Computed values

formula & case & method & remark & result \\
\hline
amorphous Al₂O₃ & rhodium-for-aluminum substitution (Rh_Al) & hybrid DFT (HSE06) & this method missed its lab check; a learned potential made the glass; often inside a band & standard deviation of the site distribution of vertical levels for the -1 to -2 transition, referenced to the valence band top 0.41 eV \\
amorphous HfSiO4 & Ce on Hf's site & hybrid DFT (HSE06) & this method missed its lab check; a learned potential made the glass & standard deviation of the site distribution of vertical levels for the +1 to 0 transition, referenced to the valence band top 0.19 eV; standard deviation of the site distribution of vertical levels for the 0 to -1 transition, referenced to the valence band top 0.16 eV; standard deviation of the site distribution of vertical levels for the -1 to 0 transition, referenced to the valence band top 0.21 eV \\